First-principles data

With HSE06, we obtain for a lanthanum-for-hafnium substitution neighboring a lutetium-for-hafnium substitution in monoclinic HfO2 (spin-1/2 center with charge -1 and roughly C1 symmetry) (remark: this charge is never the stable one) a combined contribution of all hafnium atoms to the net spin magnetisation of -0.02 electrons, a combined contribution of all lanthanum atoms to the net spin magnetisation of 0.03 electrons, a combined contribution of all lutetium atoms to the net spin magnetisation of -0.01 electrons and a combined contribution of all oxygen atoms to the net spin magnetisation of 0.99 electrons.